Calculated properties

With r2SCAN+SOC, we obtain for gamma-tungsten oxide (W$_{18}$O$_{49}$) ((001) in-plane biaxial strain of +0.75%) a mean density of states in a window of roughly ±0.4 eV centred on E$_F$ of 0.187 states/eV per atom, a strain energy of 2.239 meV/atom and an average in-plane normal stress (+ tensile, − compressive) of 3.635 GPa.
With DSH, we obtain for Sn2CdO2I2 [C2/m] a calculated band gap of 2.67 eV.